Simulation summary

## diamond cubic Si, B in an interstitial position (B_i), in the q = +1 charge state
r²SCAN results
remark: such values missed their lab check; one k-point can split like atoms by about 0.3 eV; the frozen core may make Si's shifts 10 to 20% too large
initial-state Si 2p core-level shift (CLS) in binding energy vs. pristine bulk, mean over 3 atoms 4.6 Å from the defect centre: 0.23 eV